| Crystal | System | Theory | Remark | Result |
|---|---|---|---|---|
| protonolysis reaction RhCl3 + (CH3)3CNH2 → Rh((CH3)3CNH)Cl2 + HCl in the gas phase | - | ωB97X-D3(BJ) | a ground state's spin is unsure | length of the first reactant's rhodium–chlorine bond undergoing reaction 2.16 Å; first-reactant Mayer bond order for the Rh–Cl bond that undergoes reaction 1.09; Hirshfeld charge q_Rh in reactant 1 0.47 e |
| product complex (PC) for the ligand exchange RhCl(CO)2(g) + Ga(CH3)3(g) → Rh(CH3)(CO)2(g) + Ga(CH3)2Cl(g) | multiplicity = 1 | ωB97X-D3(BJ) | - | Rh–Cl separation for the bond that undergoes scission in the reaction 2.42 Å; Mayer bond index of the Rh-Cl bond that the reaction cleaves 0.56; Ga–C separation for the bond that undergoes scission in the reaction 3.20 Å; Mayer bond index of the Ga-C bond that the reaction cleaves 0.03; r(Rh–C) for the bond made in the reaction 2.07 Å; MBO of the Rh–C bond that forms in the reaction 0.92 |